Calculated properties

DFT (r2SCAN) run on C38-type MnAlGe finished: net moment = 0.80 μB per atom [measured: saturation moment per atom = 0.567 μB (Cu2Sb type)]
optB86b-vdW run on Zr3I2Cl (space group Cm) finished: net moment = 0.00 μB per atom
r²SCAN+rVV10 run on orthorhombic LuTeI (space group Pmmn, orthorhombic) finished: net moment = 0.00 μB per atom
DFT (r2SCAN) run on orthorhombic Ca₂Ru₂Al (space group Cmce, orthorhombic) finished: net moment = 0.00 μB per atom
DFT (r2SCAN) run on HfZrO2 (space group P321) finished: net moment = 0.00 μB per atom
HSE06+D3 run on α-PbO₂ finished: net moment = 0.00 μB per atom
DFT (r2SCAN) run on orthorhombic TiGeSi (space group Cmcm, orthorhombic) finished: net moment = 0.00 μB per atom
r²SCAN+rVV10 run on tetragonal MgCl₂ (space group P4₂/nmc, tetragonal) finished: net moment = 0.00 μB per atom
DFT (r2SCAN) run on MoFeP2 (space group P63/mmc) finished: net moment = 0.00 μB per atom
r²SCAN+rVV10 run on rhombohedral YGa₃Br₆ (space group R3, rhombohedral) finished: net moment = 0.00 μB per atom
DFT (r2SCAN) run on rhombohedral Li₃Sr₃Si₂P₂ (space group R3m, rhombohedral) finished: net moment = 0.00 μB per atom
DFT (r2SCAN) run on tetragonal BaPdAl (space group P4/nmm, tetragonal) finished: net moment = 0.00 μB per atom